Computed values

Calculations on a (001) film of Al4Ti (parent-cubic {310} orientation, with a thickness of about 10 Å) with PBE yield a mean density of states in a window of roughly ±0.2 eV centred on E_F of 0.644 states/eV per atom.